DFT results

According to optB88-vdW//rev-vdW-DF2, surface-bound SiH3 on the mixed Co/Si-terminated (100) plane of CoSi (simulation cell of 1.17 nm² in the surface plane) (remark: not checked against measurements) has an adlayer formation energy per adsorbate at 6.8/nm², with gaseous SiH4 and H2 as reference states of -0.73 eV and an adlayer formation energy per adsorbate at 8.5/nm², with gaseous SiH4 and H2 as reference states of -0.40 eV.
At the optB88-vdW//rev-vdW-DF2 level, atomic Cl adlayer on Al-terminated RuAl(100) (simulation cell of 1.07 nm² in the surface plane) (remark: not checked against measurements; a forced packing, past saturation) shows an E_form per adsorbate (mean, 14.9 nm⁻², Cl2(g) reference) of -1.21 eV.
At the RPBE//rev-vdW-DF2 level, an adlayer of atomic I on Ni(111) (0.85 nm² cell) (remark: not checked against measurements) shows an E_form per adsorbate (mean, 8.3 nm⁻², I2(g) reference) of -0.78 eV.
At the r²SCAN+rVV10//rev-vdW-DF2 level, an atomic O adlayer on the Sc/Si-terminated ScSi(010) surface (c < a < b) (simulation cell of 1.16 nm² in the surface plane) (remark: not checked against measurements; the surface itself rearranges; the program warned about an electronic state; may be far too high, as forms that rebuild the surface were set aside) shows an E_form per adsorbate (mean, 15.5 nm⁻², O2(g) reference) of -4.39 eV.
According to RPBE//rev-vdW-DF2, an ethylcyclopentadienyl (EtCp) adlayer on Ir(211) (simulation cell of 1.82 nm² in the surface plane) (remark: not checked against measurements; a forced packing, past saturation) has an adlayer formation energy per adsorbate at 3.8/nm², with gaseous CH4 and H2 as reference states of 8.26 eV and an adlayer formation energy per adsorbate at 4.4/nm², with gaseous CH4 and H2 as reference states of 8.63 eV.
According to RPBE//rev-vdW-DF2, an adlayer of MoCp on Mo/Si-terminated tetragonal MoSi2(110) (simulation cell of 1.25 nm² in the surface plane) (remark: not checked against measurements; lies above a mixture of thinner and denser layers in rev-vdW-DF2) has an adsorbate formation energy averaged over the layer, 1.6 nm⁻², with chemical potentials set by Mo(s), CH4(g) and H2(g) of 6.23 eV.
At the optB88-vdW//rev-vdW-DF2 level, atomic O adsorbed on Si-terminated RhSi(011) (MnP structure type, axes b < a < c) (simulation cell of 1.58 nm² in the surface plane) (remark: not checked against measurements; the surface itself rearranges; may be far too high, as forms that rebuild the surface were set aside) shows an E_form per adsorbate (mean, 8.8 nm⁻², O2(g) reference) of -2.74 eV, an E_form per adsorbate (mean, 10.1 nm⁻², O2(g) reference) of -2.69 eV and an E_form per adsorbate (mean, 13.9 nm⁻², O2(g) reference) of -2.63 eV.
According to optB88-vdW//rev-vdW-DF2, surface-bound CN on the mixed Co/Si-terminated (110) plane of CoSi2 (simulation cell of 1.21 nm² in the surface plane) (remark: not checked against measurements) has a mean formation energy per adsorbate at 10.7 per nm², referenced to CH4(g), NH3(g) and H2(g) of 2.78 eV, a mean formation energy per adsorbate at 11.5 per nm², referenced to CH4(g), NH3(g) and H2(g) of 2.92 eV and a mean formation energy per adsorbate at 13.2 per nm², referenced to CH4(g), NH3(g) and H2(g) of 3.16 eV.
According to RPBE//rev-vdW-DF2, W(110) slab with a NH2 adsorbate layer (simulation cell of 1.14 nm² in the surface plane) has an adlayer formation energy per adsorbate at 0.9/nm², with gaseous NH3 and H2 as reference states of -0.85 eV, an adlayer formation energy per adsorbate at 3.5/nm², with gaseous NH3 and H2 as reference states of -0.81 eV, an adlayer formation energy per adsorbate at 5.3/nm², with gaseous NH3 and H2 as reference states of -0.79 eV, an adlayer formation energy per adsorbate at 7.0/nm², with gaseous NH3 and H2 as reference states of -0.77 eV, an adlayer formation energy per adsorbate at 7.9/nm², with gaseous NH3 and H2 as reference states of -0.65 eV and an adlayer formation energy per adsorbate at 8.8/nm², with gaseous NH3 and H2 as reference states of -0.53 eV.
At the r²SCAN+rVV10//rev-vdW-DF2 level, an adlayer of Cp on Al-terminated γ-TiAl(110) (simulation cell of 1.83 nm² in the surface plane) (remark: not checked against measurements; the slab's lower magnetic state isn't used) shows an adlayer formation energy per adsorbate at 3.8/nm², with gaseous CH4 and H2 as reference states of 6.33 eV and an adlayer formation energy per adsorbate at 4.4/nm², with gaseous CH4 and H2 as reference states of 6.36 eV.
At the RPBE//rev-vdW-DF2 level, an adlayer of atomic Pt on Si-terminated PtSi(011) (axes b < a < c) (1.58 nm² cell) (remark: not checked against measurements; the surface itself rearranges; at best metastable in rev-vdW-DF2; may be far too high, as forms that rebuild the surface were set aside) shows a mean formation energy per adsorbate at 12.7 per nm², against Pt(s) of -0.18 eV.
At the rev-vdW-DF2 level, an adlayer of TiCp on N/Ti-terminated TiN(100) (simulation cell of 1.34 nm² in the surface plane) (remark: not checked against measurements) shows an adsorbate formation energy averaged over the layer, 0.7 nm⁻², with chemical potentials set by Ti(s), CH4(g) and H2(g) of 5.20 eV, an adsorbate formation energy averaged over the layer, 2.2 nm⁻², with chemical potentials set by Ti(s), CH4(g) and H2(g) of 4.31 eV, an adsorbate formation energy averaged over the layer, 3.7 nm⁻², with chemical potentials set by Ti(s), CH4(g) and H2(g) of 4.48 eV and an adsorbate formation energy averaged over the layer, 5.2 nm⁻², with chemical potentials set by Ti(s), CH4(g) and H2(g) of 5.07 eV.
At the optB88-vdW//rev-vdW-DF2 level, a Cp overlayer on the (10-15) face of ruthenium (simulation cell of 1.69 nm² in the surface plane) (remark: not checked against measurements; a forced packing, past saturation) shows an adlayer formation energy per adsorbate at 4.7/nm², with gaseous CH4 and H2 as reference states of 4.89 eV.
According to RPBE//rev-vdW-DF2, an adlayer of CHC on Mo(111) (1.2 nm² cell) has an adlayer formation energy per adsorbate at 10.0/nm², with gaseous CH4 and H2 as reference states of 3.06 eV.
At the RPBE//rev-vdW-DF2 level, an adlayer of atomic Al on Cu(111) (0.9 nm² cell) (remark: not checked against measurements) shows a mean formation energy per adsorbate at 1.1 per nm², against Al(s) of 0.49 eV, a mean formation energy per adsorbate at 13.3 per nm², against Al(s) of -0.24 eV, a mean formation energy per adsorbate at 15.5 per nm², against Al(s) of -0.15 eV and a mean formation energy per adsorbate at 17.7 per nm², against Al(s) of -0.06 eV.
According to r²SCAN+rVV10//rev-vdW-DF2, an adlayer of CHC on Al-terminated θ-CuAl2(001) (1.46 nm² cell) (remark: not checked against measurements; the surface itself rearranges; may be far too high, as forms that rebuild the surface were set aside) has an adlayer formation energy per adsorbate at 8.2/nm², with gaseous CH4 and H2 as reference states of 3.83 eV and an adlayer formation energy per adsorbate at 9.6/nm², with gaseous CH4 and H2 as reference states of 3.92 eV.
According to RPBE//rev-vdW-DF2, the CN-covered Si-terminated TiSi(210) surface (cell axes b < c < a) (simulation cell of 0.97 nm² in the surface plane) (remark: not checked against measurements; lies above a mixture of thinner and denser layers in rev-vdW-DF2) has a mean formation energy per adsorbate at 10.3 per nm², referenced to CH4(g), NH3(g) and H2(g) of 3.46 eV.
According to rev-vdW-DF2, a Cp overlayer on the (211) face of rhodium (simulation cell of 1.07 nm² in the surface plane) (remark: not checked against measurements) has an adlayer formation energy per adsorbate at 0.9/nm², with gaseous CH4 and H2 as reference states of 3.47 eV, an adlayer formation energy per adsorbate at 1.9/nm², with gaseous CH4 and H2 as reference states of 3.53 eV, an adlayer formation energy per adsorbate at 2.8/nm², with gaseous CH4 and H2 as reference states of 3.78 eV and an adlayer formation energy per adsorbate at 3.7/nm², with gaseous CH4 and H2 as reference states of 4.23 eV.
According to optB88-vdW//rev-vdW-DF2, an adsorbed layer of oxygen atoms on the mixed Mo–N termination of beta-Mo2N(001) (simulation cell of 1.08 nm² in the surface plane) (remark: not checked against measurements; the surface itself rearranges; at best metastable in rev-vdW-DF2; the program warned about an electronic state; may be far too high, as forms that rebuild the surface were set aside) has an E_form per adsorbate (mean, 17.6 nm⁻², O2(g) reference) of -2.72 eV.
According to optB88-vdW//rev-vdW-DF2, RhAl(110) (Al/Rh termination) with an N,N'-dimethylacetamidinate adlayer (1.01 nm² cell, Me-amd: N,N'-dimethylacetamidinate) (remark: not checked against measurements) has a mean formation energy per adsorbate at 1.0 per nm², referenced to CH4(g), NH3(g) and H2(g) of 3.02 eV, a mean formation energy per adsorbate at 2.0 per nm², referenced to CH4(g), NH3(g) and H2(g) of 3.03 eV, a mean formation energy per adsorbate at 3.0 per nm², referenced to CH4(g), NH3(g) and H2(g) of 3.07 eV and a mean formation energy per adsorbate at 4.0 per nm², referenced to CH4(g), NH3(g) and H2(g) of 3.30 eV.
At the rev-vdW-DF2 level, an adlayer of atomic N on Pt(111) (1.29 nm² cell) shows an E_form per adsorbate (mean, 0.8 nm⁻², N2(g) reference) of 0.16 eV, an E_form per adsorbate (mean, 2.3 nm⁻², N2(g) reference) of 0.23 eV, an E_form per adsorbate (mean, 4.7 nm⁻², N2(g) reference) of 0.43 eV, an E_form per adsorbate (mean, 5.4 nm⁻², N2(g) reference) of 0.49 eV, an E_form per adsorbate (mean, 7.0 nm⁻², N2(g) reference) of 0.69 eV and an E_form per adsorbate (mean, 9.3 nm⁻², N2(g) reference) of 0.99 eV.
According to r²SCAN+rVV10//rev-vdW-DF2, an adlayer of Me-amd on Ru/Si-terminated CsCl-type RuSi(110) (0.97 nm² cell, Me-amd: N,N'-dimethylacetamidinate) (remark: not checked against measurements) has a mean formation energy per adsorbate at 1.0 per nm², referenced to CH4(g), NH3(g) and H2(g) of 3.63 eV, a mean formation energy per adsorbate at 2.1 per nm², referenced to CH4(g), NH3(g) and H2(g) of 3.65 eV, a mean formation energy per adsorbate at 3.1 per nm², referenced to CH4(g), NH3(g) and H2(g) of 3.81 eV and a mean formation energy per adsorbate at 4.1 per nm², referenced to CH4(g), NH3(g) and H2(g) of 4.37 eV.
At the RPBE//rev-vdW-DF2 level, adsorbed layer of F atoms on Si-terminated C54-TiSi2(111) (simulation cell of 1.36 nm² in the surface plane) (remark: not checked against measurements; the surface itself rearranges; at best metastable in rev-vdW-DF2; may be far too high, as forms that rebuild the surface were set aside) shows an E_form per adsorbate (mean, 19.8 nm⁻², F2(g) reference) of -3.29 eV.
At the optB88-vdW//rev-vdW-DF2 level, an acetylacetonate adlayer on the Al/Sc-terminated Al3Sc(111) slab (1.16 nm² cell, acac: acetylacetonate) (remark: not checked against measurements; the surface itself rearranges; at best metastable in rev-vdW-DF2; a forced packing, past saturation) shows a mean formation energy per adsorbate at 4.3 per nm², referenced to CH4(g), H2O(g) and H2(g) of 3.58 eV.